Formula  Space group  Case  Theory  Result
TaV2W3  P4/mmm  -  r2SCAN+D3(BJ)-ATM  density of states within about 0.4 eV of the Fermi energy 0.795 states/eV per atom
MnV2ZrO6  R3  Cd substituting for V (site 1 of 2), 1 in 8  r²SCAN  net magnetic moment of the simulation cell (spin only) 7 μB; largest local spin magnetic moment μ_spin 4.287 μB